{"compound": "GaAl2P3", "space_group": "P3m1", "method": "r2SCAN meta-GGA", "a-axis length [Å]": 3.865, "unit cell dimension c [Å]": 9.462, "density ρ [g/cc]": 2.939, "mean NN distance [Å]": 2.365, "minimum first-shell coordination distance d_min of Al [Å]": 2.364, "distance from Al to its farthest first-shell neighbor [Å]": 2.371}
{"compound": "BaMgTe2", "space_group": "Cm", "method": "AFQMC", "cohesive energy of the solid [eV atom⁻¹]": 3.523}
{"compound": "tetragonal Lu2ZrIn", "space_group": "P4/mmm", "method": "DFT (PBEsol)", "Debye temperature from elastic wave velocities [K]": 240.5}
{"compound": "tetragonal CsTl2NbTe4", "space_group": "I-42m", "method": "DFT (PBEsol)", "hole conductivity effective mass (directional harmonic mean) [m0]": 0.450, "isotropic shear modulus μ (Hill approximation) [GPa]": 5.81, "Hill Young's modulus E_H [GPa]": 15.59, "elastic stiffness constant C11 [GPa]": 41.79, "elastic stiffness constant C12 [GPa]": 9.72, "elastic stiffness constant C13 [GPa]": 6.91}
{"compound": "CuPt-ordered GaAlAs2", "system": "-1.5% biaxial strain in the (0001) plane", "method": "PBEsol on HSE06 bands+SOC", "orientation-averaged electron mobility at 300 K [cm² V⁻¹ s⁻¹]": 420.2, "mean μ_e in the strained plane at 300 K [cm² V⁻¹ s⁻¹]": 331.8, "electron mobility μ_e normal to the strain plane at 300 K [cm² V⁻¹ s⁻¹]": 597.0, "isotropically averaged hole mobility (T = 300 K) [cm² V⁻¹ s⁻¹]": 476.6, "average hole drift mobility in the plane of strain at 300 K [cm² V⁻¹ s⁻¹]": 636.7, "out-of-plane hole mobility at 300 K (normal to the strain plane) [cm² V⁻¹ s⁻¹]": 156.3}
{"compound": "orthorhombic Hf2SiGeO8", "space_group": "C222", "method": "DFT (PBEsol)", "remark": "doubtful", "hole conductivity effective mass (directional harmonic mean) [m0]": 5.691}
{"compound": "tetragonal ZrVSn", "space_group": "I4/mmm", "method": "PBEsol+DMFT", "largest long-lived d-shell local moment in the paramagnetic state [Bohr magnetons]": 0.451, "largest instantaneous d-shell magnetic moment [Bohr magnetons]": 1.992, "mass enhancement m*/m": 1.344}
{"compound": "rhombohedral CdAlPSe", "space_group": "R3m", "method": "r2SCAN meta-GGA", "bulk modulus [GPa]": 69}
{"compound": "ZrAgGa", "space_group": "Amm2", "method": "WC", "density of states within about 0.4 eV of the Fermi energy [states/eV per atom]": 0.638}
{"compound": "tetragonal AgHg2InSe4", "space_group": "I-42m", "system": "-1% biaxial strain in the (001) plane", "method": "PET-MAD-S 1.6 (machine-learned potential)", "mean atomic volume [Å^3/atom]": 29}
{"compound": "orthorhombic IrNiGeSi", "space_group": "Pmc2_1", "method": "SevenNet-0 (machine-learned potential)", "remark": "doubtful: it relaxed to a cell whose proportions differ from the given one's by over 8%", "isotropic shear modulus μ (Hill approximation) [GPa]": 39.78, "Hill Young's modulus E_H [GPa]": 110.2, "isotropic Poisson ratio (VRH)": 0.386, "speed of sound (longitudinal, polycrystalline) [km/s]": 4.502, "speed of sound (shear waves, polycrystal) [km/s]": 1.942, "Debye temperature from elastic wave velocities [K]": 272.1}
{"compound": "tetragonal PbLaO2Br", "space_group": "I4mm", "method": "DFT (PBEsol)", "hole conductivity effective mass (directional harmonic mean) [m0]": 2.301, "isotropic shear modulus μ (Hill approximation) [GPa]": 22.26, "Hill Young's modulus E_H [GPa]": 55.11, "elastic stiffness constant C11 [GPa]": 103.1, "elastic stiffness constant C12 [GPa]": 44.78}
{"compound": "tetragonal RbAlO2", "space_group": "I-42d", "method": "HSE06 hybrid DFT", "E_form [eV atom⁻¹]": -2.7}
{"compound": "orthorhombic Ge3N2O3", "space_group": "Cmcm", "system": "on the lattice of Ti3N2O3", "method": "DFT (PBEsol)", "lowest zone-centre optic mode frequency (negative when imaginary) [cm⁻¹]": 37.39, "mean electronic dielectric constant ε_∞": 5.691, "n_avg (long-wavelength limit, mean over directions)": 2.385}
{"compound": "cubic CoPdSi", "space_group": "F-43m", "method": "SOGGA", "mean atomic volume [Å^3/atom]": 13}
{"compound": "rhombohedral TcAgF6", "space_group": "R-3", "method": "r2SCAN meta-GGA", "elastic stiffness constant C33 [GPa]": 29.80, "elastic stiffness constant C44 [GPa]": 13.04, "isotropic Poisson ratio (VRH)": 0.335, "speed of sound (longitudinal, polycrystalline) [km/s]": 2.559, "speed of sound (shear waves, polycrystal) [km/s]": 1.274, "Debye temperature from elastic wave velocities [K]": 174.8}
{"compound": "tetragonal SrCaO2", "space_group": "I4_1/amd", "system": "+3% uniaxial strain along [110]", "method": "HSE06 hybrid DFT", "calculated bandgap energy [eV]": 4.9}
{"compound": "Ta2MoN3", "space_group": "P-62c", "method": "DFT (PBEsol)", "remark": "without LO-TO splitting", "highest-frequency Γ mode without LO–TO splitting [cm⁻¹]": 677}
{"compound": "trigonal Ga5In3N6As2", "space_group": "P3m1", "method": "HSE06 hybrid DFT", "mean atomic volume [Å^3/atom]": 15}
{"compound": "antiperovskite Gd3AlC", "system": "-3.6% biaxial strain in the (001) plane", "method": "r2SCAN meta-GGA", "mean atomic volume [Å^3/atom]": 23}
{"compound": "Fr5CuO2Te", "space_group": "P4/mmm", "method": "LDA+U", "calculated bandgap energy [eV]": 0.5}
{"compound": "Cu4SnSiS6", "space_group": "Cm", "system": "-3.6% biaxial strain in the (001) plane", "method": "HSE06 hybrid DFT", "a-axis length [Å]": 6.300, "lattice parameter b [Å]": 10.87, "unit cell dimension c [Å]": 6.374, "density ρ [g/cc]": 4.513, "mean NN distance [Å]": 2.215, "minimum first-shell coordination distance d_min of Sn [Å]": 2.337}
{"compound": "Pt5Cu", "space_group": "Cmmm", "method": "MACE-MPA-0 (machine-learned potential)", "E_form [eV atom⁻¹]": -0.1}
{"compound": "tetragonal AlGe2Sb", "space_group": "I-42d", "method": "GW (G₀W₀@r2SCAN)", "calculated bandgap energy [eV]": 0.9}